Formula & Space group & System & Functional & Conduction band minimum below the vacuum level [eV] \\
\hline
potassium oxopentachlororhenate(V) & Pnma & (011)-oriented surface, top layer KCl, then Cl and O, from the bulk band edges & HSE06 & 3.67 \\